Computed values

When a Zn atom (bonded to 4 O; 2.72 Å from the defect) at interstitial H (charge +1; as a hydroxyl; nearest metals Ga at 2.4 Å, Ga at 2.5 Å, Zn at 2.6 Å, Zn at 2.7 Å and Ga at 2.9 Å) in amorphous oxide with a metal composition of In:Ga:Zn = 1:3:6 is calculated with r²SCAN (remark: such values missed their lab check; a learned potential made the glass), the quadrupole coupling C_Q of ⁶⁷Zn is -14.2 MHz and the field-gradient asymmetry η is 0.64.
We ran LAK on r2SCAN geometries on a Zn atom (bonded to 4 O; 3.85 Å from the defect) at an O vacancy (charge +2; the missing O was bonded to 4 Zn; nearest metals Zn at 1.7 Å, Zn at 2.4 Å, Zn at 2.7 Å, Zn at 2.9 Å and In at 3.1 Å) in amorphous In-Zn oxide (In:Zn = 1:5) (remark: such values missed their lab check; a learned potential made the glass; includes a lasting rearrangement of the glass) and found that its quadrupole coupling C_Q of ⁶⁷Zn is 30.4 MHz.
We ran LAK on r2SCAN geometries on a Zn atom (bonded to 4 O at 1.88 to 2.28 Å) in amorphous In-Zn oxide (In:Zn = 1:2) (defect-free, quenched sample 6) (remark: such values missed their lab check; a learned potential made the glass) and found that its quadrupole coupling C_Q of ⁶⁷Zn is 33.7 MHz.
When a Zn atom (bonded to 4 O at 1.92 to 2.07 Å) (the higher in coupling of 2 such) in a-GaZnO (Ga:Zn = 1:5) (pristine, quenched model 5) is calculated with r2SCAN with semicore states (remark: such values missed their lab check; a learned potential made the glass), the quadrupole coupling C_Q of ⁶⁷Zn is 32.8 MHz.
When a Zn atom (bonded to 4 O; 3.96 Å from the defect) at an O vacancy (charge +2; the missing O was bonded to 1 Ga and 3 Zn; nearest metals Zn at 2.5 Å, Zn at 2.7 Å, Zn at 2.8 Å, Zn at 2.9 Å and Ga at 3.0 Å) in a-GaZnO (Ga:Zn = 1:2) is calculated with LAK on r2SCAN geometries (remark: such values missed their lab check; a learned potential made the glass; includes a lasting rearrangement of the glass), the quadrupole coupling C_Q of ⁶⁷Zn is -18.5 MHz.